First-principles data

Within RPBE//rev-vdW-DF2, Ru(10-15): cyclo[C(CH2CH2)CHCHCHCHCH]* → cyclo[C(CHCH2)CHCHCHCHCH]* + H* (remark: not checked against measurements) is found to have a reaction energy for separately adsorbed reactants and products of -0.53 eV.
a neutral Nb atom interacting with a neutral In atom in vacuum (lowest electronic state found, spin-unrestricted) was studied in scalar-relativistic Hartree-Fock (remark: unlike r2SCAN's), where its number of spin-up minus spin-down electrons with the atoms 0.4 Å apart equals 2, its number of spin-up minus spin-down electrons with the atoms 0.45 Å apart equals 4, its number of spin-up minus spin-down electrons with the atoms 0.7 Å apart equals 4, its number of spin-up minus spin-down electrons with the atoms 0.8 Å apart equals 4, its number of spin-up minus spin-down electrons with the atoms 0.9 Å apart equals 4 and its number of spin-up minus spin-down electrons with the atoms 1 Å apart equals 4.
Sn migration by the vacancy mechanism in Ti5Si3 [P63/mcm] (on Ti's site, paired with a vacancy of Ti) was studied in optB86b-vdW on r²SCAN geometries (remark: not checked against measurements), where its solute–vacancy binding energy (positive = attractive) equals 0.32 eV.
Within DFT (r2SCAN), migration of the germanium interstitial in β-Si3N4 [#176] (path: the lowest for long-range travel along one line, charge 0) (remark: not checked against measurements) is found to have an activation energy for migration under hydrostatic strain, volume change -1.5% of 0.046 eV, an activation energy for migration under hydrostatic strain, volume change +1.5% of 0.059 eV, a diffusion barrier at -2% equibiaxial strain in the (001) plane of 0.075 eV, a diffusion barrier at +2% equibiaxial strain in the (001) plane of 0.035 eV, a migration energy at -1% strain under uniaxial stress along [100] of 0.119 eV and a migration energy at +1% strain under uniaxial stress along [100] of 0.073 eV.
Within r²SCAN+rVV10, WSe2 (2H, freestanding monolayer, 2% biaxial compression) with N in place of one Se atom (remark: a lower bound, as the guest's own compounds aren't counted; not checked against measurements) is found to have an energy of formation when neutral, tungsten-rich, taking nitrogen from N2 gas of 0.15 eV and an energy of formation when neutral, selenium-rich, taking nitrogen from N2 gas of 0.94 eV.
Within r²SCAN-D4//ωB97X-D3(BJ), the gas-phase electron–HfO2 collision process yielding the HfO⁺ fragment ion, a neutral O atom and 2 free electrons (remark: not checked against measurements) is found to have a thermochemical reaction threshold ΔE(0 K) of 13.60 eV.
a Ge vacancy near the pseudomorphic Si0.5Ge0.5/Si(001) interface (7.8 Å into the Si0.5Ge0.5 from interface 1, at a site bonded to 2 Ge + 2 Si) was studied in hybrid DFT (HSE06) (remark: one site in one model; a nearby site is lower; a lower state of another sort isn't counted; this method missed its lab check), where its ε_vert(0→-1) − E_VBM(Si0.5Ge0.5) equals 0.50 eV, its structural relaxation energy after vertical charging, q = 0 to q = -1 equals 0.16 eV, its ε_vert(-1→0) − E_VBM(Si0.5Ge0.5) equals 0.20 eV, its structural relaxation energy after vertical charging, q = -1 to q = 0 equals 0.14 eV and its ΔQ = (Σ mi ΔR_i²)^½ between charge states 0 and -1 equals 3.0 amu^½ Å.
dissociative electron attachment to gas-phase CFClBr yielding Br⁻ and CFCl was studied in CCSD(T)//ωB97X-D3(BJ) (remark: not checked against measurements), where its thermochemical reaction threshold ΔE(0 K) equals -1.49 eV.
Within r²SCAN on HSE06 geometries, a complex of a titanium substitutional on indium and an oxygen self-interstitial in bixbyite In2O3 [#206] (charge 0, spin 1/2, on the In site with 6 O at a mean 2.19 Å, about C1 symmetry, nucleus: In with 6 O at 2.12 to 2.20 Å, 3.76 Å from the atom with the most spin) (remark: this charge is never the stable one) is found to have a ¹¹⁵In nuclear quadrupole coupling constant of 117 MHz and an integrated spin magnetization in the atom's Voronoi volume of 0.000 electrons.
A scandium substitutional on silicon in low quartz (SiO2) (charge 0, spin 1/2, about C1 symmetry, nucleus: Sc with 4 O at 1.89 to 2.11 Å, part of the defect, 2.11 Å from the atom with the most spin) was studied in PBEsol on HSE06 geometries (remark: transition-metal guests' couplings missed their lab check; HSE06, which gave the structure, may spread the hole too far), where its ⁴⁵Sc isotropic hfc constant equals -18.9 MHz and its axial anisotropic part b of the scandium-45 hyperfine tensor (A∥ = a + 2b) equals 0.01 MHz.
H interstitial in amorphous In-Ga-Zn-O (In:Ga:Zn = 2:2:1) was studied in hybrid DFT (HSE06) (remark: a learned potential made the glass; not checked against measurements), where its site-to-site spread (SD) of the lowest single-hop O–O proton transfer barrier, q = +1 equals 0.20 eV.
a 5-atom Ni cluster on monolayer MoSe2 (lowest form found, unreacted with the surface) was studied in rev-vdW-DF2 (remark: the same calculation in r2SCAN+rVV10 missed its lab check; rests on an intact structure that is metastable against reacting with the surface; the program warned about an electronic state), where its cohesive energy per atom of the adsorbed cluster, including its bonding to the surface, vs. free atoms (positive = bound) equals 3.12 eV.
An O atom (neighbours Ga at 1.86 Å (which has 4 O), In at 2.10 Å (5 O), In at 2.15 Å (5 O)) in amorphous InGaZnO4 generated with a cooling rate of 270 K/ps (defect-free, quenched sample 1, 1 eV broadening, energy scale calibrated to ZnO's measured peak) was studied in r²SCAN with a full core hole (remark: not checked against measurements; a learned potential made the glass), where its O K-edge absorption intensity at the top of peak 1 of 4 (as a cross section) equals 0.83 Mb, its O K-edge absorption cross section at the 2nd of 4 peaks equals 1.04 Mb, its O K-edge absorption cross section at the 3rd of 4 peaks equals 0.51 Mb and its O K-edge XAS peak cross-section (peak 4 of 4) equals 0.30 Mb.
Within r²SCAN+rVV10, the reaction SiMe3(NMe2) → SiMe3* + NMe2* (with further changes of bonds; SiMe3(NMe2) = (dimethylamino)trimethylsilane) on amorphous HfO2 with 6.7 OH/nm² (1.19 nm² cell) (remark: not checked against measurements; one patch of a glass that a learned potential made; other bonds change too) is found to have a reaction energy before product desorption, relative to the separated reactants, with the surface annealed of -1.41 eV.
Pt(MeCp)(CH2)(CH3)2 adsorbed on Si-terminated PtSi(011) (axes b < a < c) was studied in RPBE//rev-vdW-DF2 (remark: the same calculation in rev-vdW-DF2 missed its lab check), where its formation energy, ΔE_form, using solid Pt, CH4 gas and H2 gas as references equals 10.45 eV.
Within PBEsol + Landauer transport, the MnP-type NiSi (101) twin boundary with Ni in place of Si (1.98 solute atoms per nm²) (remark: the same calculation in r2SCAN missed its lab check on pure metals' clean boundaries; a lower structure may exist; may not be converged) is found to have a ΔRA relative to the clean boundary of 1.04 fΩ m², an ASR (area-specific resistance) of 2.65 fΩ m², an average electron reflection coefficient of 62.6 % and a Landauer–Büttiker conductance per unit area of 0.2362 ×10¹⁵ S/m².